DFT results

With MACE-MPA-0 (machine-learned potential), we obtain for ZrTiSi4 (F222) an average volume per atom of 15.3 Å³/atom.